{"formula": "MgO (magnesia)", "case": "(001) surface slab, about 8 Å thick, with Zn for the outermost Mg", "xc": "HSE06@PBE", "CBM depth below vacuum [eV]": 3.24}